First-principles data

Q: What does r2SCAN+rVV10 give for a film of hexagonal YSi2(10-10) on TaN(11-20) [P-62m]?
A: The work of separation is 1.54 J/m² and the contact potential is -0.55 eV.

Task: estimate the r2SCAN+rVV10 result for Cr(110) on an α-cristobalite-type SiO2(111) substrate (remark: this method failed a lab check: a work of adhesion's change between two substrates).
Answer: work of separation 0.82 J/m², work of adhesion (at most twice the metal's surface energy) 0.82 J/m² and contact angle 138 degrees

Q: What does r2SCAN+rVV10 give for Ia-3d Y3Al5O12(110) on P-1 Mg2V2O7(001)?
A: The work of separation is 1.23 J/m² and the interface dipole is -0.26 eV.

Q: What does r2SCAN+rVV10 give for Mo(110) on a ZrC(110) substrate?
A: The work of separation is 4.24 J/m², the work of adhesion (at most twice the metal's surface energy) is 4.24 J/m² and the contact angle is 75 degrees.

Task: estimate the r2SCAN+rVV10 result for a film of MgAu(110) on Cu3NbS4(110) (remark: this method failed a lab check: work of separation).
Answer: work of separation 0.79 J/m²

Q: What does r2SCAN+rVV10 give for a film of NbAs(001) on cubic CdS(110) (remark: this method failed a lab check: work of separation)?
A: The work of separation is 0.47 J/m².

Q: What does r2SCAN+rVV10 give for Sb(0001) on a rutile-type TiO2(110) substrate (remark: this method failed a lab check: a work of adhesion's change between two substrates)?
A: The work of separation is 0.31 J/m², the work of adhesion (at most twice the metal's surface energy) is 0.31 J/m² and the contact angle is 89 degrees.

Task: estimate the r2SCAN+rVV10 result for CuPd(110) on LiGaO2(100) (β-NaFeO2 structure) (remark: this method failed a lab check: a work of adhesion's change between two substrates).
Answer: work of separation 1.02 J/m², work of adhesion (at most twice the metal's surface energy) 1.02 J/m² and contact angle 118 degrees